DFT results

Within DFT (r2SCAN), a Cr interstitial defect (Cr_i) in cubic boron arsenide [F-43m] (neutral) is found to have a nearest-neighbor Cr–B distance of 2.08 Å, a bond-stretching force constant k between Cr and its nearest B neighbor of 3.6 eV/Å², a chromium–boron separation for the 2nd through 4th closest neighboring boron atoms of 2.10 Å, a bond-stretching force constant between chromium and each of its 2nd to 4th closest boron atoms of 3.6 eV/Å², a Cr–As distance to the 6 nearest As neighbors of 2.49 Å and a k_stretch(Cr–As) for the 6 nearest As atoms of 6.4 eV/Å². Within DFT (r2SCAN), a Cr interstitial defect (Cr_i) in zinc-blende boron phosphide (neutral) is found to have a Cr–B distance to the 4 nearest B neighbors of 2.03 Å, a k_stretch(Cr–B) for the 4 nearest B atoms of 6.0 eV/Å², a Cr–P distance to the 6 nearest P neighbors of 2.36 Å and a k_stretch(Cr–P) for the 6 nearest P atoms of 7.3 eV/Å².